Computed values

DFT (PBEsol) predicts that CoPdNi (P3m1) has a lowest q = 0 optical phonon frequency ν_opt (minus sign if imaginary) of 96.28 cm⁻¹. DFT (r2SCAN) predicts that a (100)-cut slab of NbMnGe₄ (film thickness ca. 8 Å, Miller indices {001} in the underlying tetragonal lattice, Pb substitution at the outermost Ge positions) has a density of states N(E) averaged over approximately EF ± 0.2 eV of 0.730 states/eV per atom, a degree of spin polarisation around EF of -22.48 % and a largest on-site spin moment of 3.379 μB. GFN1-xTB (tight binding) gives ordered Ge₀.₃₇₅Sn₀.₃₇₅Si₀.₂₅ (Cm) a volume per atom of 28 Å³ per atom. DFT (PBE) gives NbMn(101̄0) surface (R3̄m) (slab thickness = 4.3 Å) (remark: doubtful) a vacuum work function of 3.9 eV. DFT (PBE) gives Li₂MnCoAs₂(001) surface (P4̄m2) (slab thickness = 12.5 Å) (remark: doubtful) a surface energy per unit area of 0.3 J m-2. optB88-vdW gives Ti₄C₂TeSe₃ (Amm2) a volume per atom of 21 Å³ per atom. DFT (r2SCAN) predicts that the (100) surface of Sc3Al2N5 (C2/m) (13.2 Å film) has a calculated band gap of 1.2 eV. r2SCAN+rVV10 predicts that the (001) surface of wulfenite (PbMoO4) (I41/a) (6.2 Å film) has an ionization energy of 7.3 eV. PET-OMAD-S (machine-learned potential) gives a neutral niobium vacancy defect in δ′-niobium nitride (P6₃/mmc) (36-atom supercell, N-rich conditions) a ΔEf of -0.9 eV. DFT (r2SCAN) gives V₂NbTa₂C₅(001) surface (Immm) (slab thickness = 15.3 Å) (remark: doubtful: it includes the strain energy of another functional's geometry) a surface energy per unit area of 3.6 J m-2. DFT (PBE) predicts that a (100) slab of gold (Au) (I4/mmm) (slab thickness = 11.9 Å) has a vacuum work function of 4.9 eV. Measurements on Au (fcc, Fm-3m) find a work function of 5.22 eV (single crystal, (100) face). HSE06@PBE gives an ultrathin sheet of ordered InSe₀.₅S₀.₅ (P3m1) (1-layer) a calculated smallest direct gap of 2.530 eV.